Simulation summary

crystal  space group  functional  calculated direct gap Eg,dir [eV]
Y2ScAlN4  Cmmm, orthorhombic  LMBJ  1.328